First-principles data

* Hf3SSe3Te2 (P3m1): DFT (r2SCAN) (remark: doubtful: it includes the strain energy of another functional's geometry) formation enthalpy -1.39 eV atom⁻¹
* Ra3BaO4 (Cmmm): DFT (r2SCAN) (remark: doubtful) mh* (harmonic average over directions) 0.919 m0
* ordered Zr0.5Hf0.5O2 (I4_1/a): DFT (r2SCAN) bulk modulus B0 197 GPa
* KCuCdS2 (Cmme): DFT-PBEsol average high-frequency dielectric constant 5.149, n∞ (orientational average) 2.269
* magnesium pyrovanadate (C2/m): SCAN+rVV10 formation enthalpy -2.87 eV atom⁻¹; vs experiment: Mg2V2O7 (triclinic, P-1): formation enthalpy = -2835.9 kJ/mol (298 K)
* Mo2Ag2Cu (I4mm), at 8 GPa: optB88-vdW DOS within ~0.2 eV of EF 0.678 states/eV per atom
* Ga2SSe2 (Imm2), -1% biaxial strain in the (001) plane: PET-OMat-S (machine-learned potential) strain energy 1.100 meV atom⁻¹, half-trace of the in-plane stress tensor (compression negative) -0.705 GPa
* LiMg2NTe (P4/mmm): revTPSS mh* (harmonic average over directions) 0.369 m0
* YCuP (P-62m): DFT-PBEsol volume per atom 16.6 A^3/atom
* delafossite YCuO2 (R-3m): DFT-PBEsol static k value 11.1
* B2GaAl2N5 (I-4m2): PET-OMAD-S+D3(BJ) (machine-learned potential) second-order elastic constant C44 184.9 GPa, Poisson's ratio νH in the Hill approximation 0.245, estimated Vickers hardness (empirical correlation) 23.41 GPa, longitudinal sound speed in the polycrystalline material 10.46 km s⁻¹, S-wave velocity of the polycrystalline material 6.077 km s⁻¹, Debye characteristic temperature from elastic data 983.0 K
* Ti6InSn (P-6m2): MACE-MPA-0 (machine-learned potential) lowest q = 0 optical phonon frequency ν_opt (minus sign if imaginary) 79.19 1/cm
* HfTe (Pnma): DFT (LDA) (remark: doubtful: it includes the strain energy of another functional's geometry) formation enthalpy -0.75 eV atom⁻¹
* RbLi2YCl6 (R-3), +5.4% shear strain between [0001] and [1-100]: SCAN calculated bandgap energy 5.82 eV
* Ti4Zn (I4/mmm), +1.2% biaxial strain in the (100) plane: vdW-DF3-opt2 calculated bandgap energy 0.00 eV
* HfSnGe2O8 (Pmmm): DFT (r2SCAN) (remark: doubtful: two programs disagree under PBEsol) average lattice thermal conductivity at 300 K 21.72 W/m-K, average lattice thermal conductivity of the isotopically pure crystal at 300 K 22.14 W/m-K